DFT results

Molybdenum at the indium position (MoIn) in InAlP₂ [P4̄m2] was studied in hybrid DFT (HSE06), where its zero-phonon line for electron capture in charge state +1 equals 1.19 eV, its lattice reorganization energy λ (e⁻ capture, initial q = +1) equals 0.24 eV, its mean phonon energy of the q → q − 1 electron-capture transition with q = +1 equals 36 meV, its lower-bound estimate of the Huang–Rhys parameter S for electron trapping in charge state +1 equals 6.7, its classical ΔEb for nonradiative electron capture at charge +1 equals 0.93 eV and its vertical emission energy for radiative electron capture by the +1 state equals 0.94 eV. Within PBEsol on r2SCAN geometries, one excess Zr atom in hydrogenated a-SiN at 20 at.% H (ground-state site in each structural model, averaged over models) (remark: not checked against measurements; the glass is a bond-switching model) is found to have a (+4/+2) transition level above the valence band of 0.08 eV. Within ωB97M-V//r2SCAN+rVV10, the reaction O-H* + O-Hf(NEtMe)3* → (O)2Hf(NEtMe)2* + HNEtMe (later ligand exchange; following O-H* + Hf(NEtMe)4 → O-Hf(NEtMe)3* + HNEtMe; the grafted Hf is bonded to one O and one OH of the surface) on amorphous Ta₂O₅ surface with an OH density of 4.7 nm⁻² (1.27 nm² surface cell) (remark: r2SCAN+rVV10 missed its lab check on barriers; may be largely strain; one patch of a glass that a learned potential made) is found to have an Ea, largest rise from a local minimum to a saddle point of 0.09 eV, a reverse activation barrier measured from the adsorbed final state of 1.43 eV and an overall activation energy, largest rise from any state to a later one, with desorption included of 1.07 eV. Within PBEsol on HSE06 geometries, a defect pair of nitrogen at the oxygen position and silicon at the germanium position (NO–SiGe) in argutite (GeO₂) (charge 0, spin 1/2, about C2v symmetry, nucleus: O with 3 Ge at 1.89 to 1.90 Å, 2.51 Å from the atom with the most spin) is found to have an a_iso(¹⁷O) of 4.92 MHz, an anisotropic ¹⁷O hyperfine coupling constant b (A∥ = a + 2b) of -1.93 MHz, a quadrupolar coupling constant χ of oxygen-17 of 7.33 MHz and a Voronoi spin population of the atom of 0.006 electrons. the gas-phase TS for protolytic formation of Ta(PH₂)Br₄ from TaBr₅ and PH₃ with release of HBr (via the spin-singlet route) was studied in ωB97X-D3(BJ), where its r_H–Br (forming bond) equals 1.53 angstrom and its BO_Mayer(H–Br) of the forming bond equals 0.71. A defect pair of boron at the carbon position and boron at the carbon position (BC–BC) in 3C-SiC (3C polytype, charge +1, spin 1/2, about Cs symmetry, nucleus: Si with 3 C at 1.88 to 1.89 Å and 1 B at 1.94 Å, 1.94 Å from the atom with the most spin, mean of 2 alike) was studied in DD-PBE0 on HSE06 geometries (remark: probably depends on the cell's size), where its Voronoi spin population of the atom equals 0.002 electrons. layered hexagonal (held flat) AlN with Si on 2.08% of the cation sites and C on 2.08% of the anion sites (stress-free, one quasi-random Al47SiCN47 cell) was studied in r2SCAN+rVV10 (remark: not checked against measurements), where its E − Ewz equals 231.1 meV per formula unit. Within RPBE//r2SCAN+rVV10, the etch step (*N)3Si(NH2) + HF(g) + NH3(g) → (*N)2SiF(NH2) + *NH + NH3(g) (HF breaking the Si-N back bond, with NH3 as the proton's relay) on a-Si₃N₄ with 4.3 NH₂/nm² and 4.3 NH/nm² (four-coordinate Si site, Si-N = 1.73/1.73/1.79/1.79 Å in the initial state, 1.79 Å bond dissociates, 1.16 nm² periodic cell) (remark: not checked against measurements; one patch of a glass that a learned potential made; one site of one small amorphous model; the surface is metastable, as it has a lower form) is found to have an energy change on co-adsorbing the two unreacted molecules (negative means bound) of -0.68 eV. Vanadium at the hafnium position in zircon-type HfSiO₄ (charge 0, spin 1/2, about D2d symmetry, nucleus: O with 1 Si at 1.63 Å and 2 Hf at 2.12 to 2.26 Å, 4.33 Å from the atom with the most spin, mean of 8 alike) was studied in r2SCAN on HSE06 geometries, where its Voronoi spin population of the atom equals 0.000 electrons. the gas-phase ligand exchange V(N(CH₃)₂)4 + SiH₂Cl₂ → V(N(CH₃)₂)3Cl + SiH₂ClN(CH₃)₂ was studied in ωB97X-D3(BJ), where its internuclear separation of the reacting V–N bond in the first reactant equals 1.85 angstrom, its Mayer bond order of the reacting V-N bond in the first reactant equals 0.95, its q_Hirshfeld(V) in the first reactant equals 0.43 e, its length of the reacting Si–Cl bond in the second reactant equals 2.04 angstrom, its Mayer bond index for the Si-Cl bond that reacts in the second reactant equals 1.18 and its Hirshfeld charge at the Si center of the second reactant equals 0.35 e. Within rev-vdW-DF2, atomic Cl adsorbed on Ru/Si-terminated CsCl-type RuSi(110) precovered with 3.1 PF3 per nm² (surface cell area 0.97 nm²) is found to have a smallest bond length between Cl of the adsorbate and Si of the surface of 2.34 angstrom and a smallest bond length between Cl of the adsorbate and Ru of the surface of 2.58 angstrom. the reaction HCOOH* → CHOH* + O* on Mo(110) precovered with 2.7 N(CH3)2 per nm² (1.12 nm² cell) was studied in RPBE//rev-vdW-DF2 (remark: not checked against measurements), where its reaction energy for separately adsorbed reactants and products equals -1.34 eV.